r2SCAN+rVV10 predicts that monoclinic Tl$_2$NpGeS$_4$ (P2/m, No. 10) has a splitting between the top valence band and the next same-spin band of 0.40 eV.